PET-OMAD-S (machine-learned potential) run on CsCl-type ScCu finished: shear modulus (Hill average) = 40.73 GPa, Young's modulus (Hill average) = 106.2 GPa, elastic constant C11 = 126.0 GPa, elastic constant C12 = 72.51 GPa, elastic constant C44 = 53.98 GPa, Poisson's ratio (Hill average) = 0.304
DFT (PBEsol) run on hexagonal V₄AuAlGe₂ in #187 finished: density of states within about 0.2 eV of the Fermi level = 1.032 states/eV per atom
HSE06+D3(BJ) run on hexagonal Ta₂WMoSe₈ in #187, under uniaxial strain of +1.6% in the [112̄0] direction, other dimensions fixed finished: density of states within about 0.4 eV of the Fermi level = 0.272 states/eV per atom
EAM (force field) run on Ni5Cu7 in P3m1 finished: lowest optical phonon at the zone centre (negative if imaginary) = 29.16 cm⁻¹
MACE-MPA-0 (machine-learned potential) run on Ca3Al3Si2TaO14 in P321 finished: elastic constant C44 = 41.64 GPa, Poisson's ratio (Hill average) = 0.312, longitudinal speed of sound in a polycrystal = 6.388 km/s, transverse speed of sound in a polycrystal = 3.338 km/s, elastic Debye temperature = 481.1 K
r2SCAN meta-GGA run on tetragonal Mn₄Si₇ in #116, -1.6% [001] uniaxial strain finished: computed band gap = 1.0 eV [observed: unstrained Mn4Si7 (P-4c2): band gap 0.6 eV (from intrinsic conduction above 500 C, compositions MnSi1.73 to MnSi1.75)]
MN15-L run on rhombohedral Hf₃VTe₈ in #166 finished: spin polarisation near the Fermi level = 53.90 %
r2SCAN meta-GGA run on orthorhombic SnCu₃O₄ in #25 (remark: doubtful: it includes the strain energy of another functional's geometry) finished: energy relative to the I-42m order = 7.070 meV/atom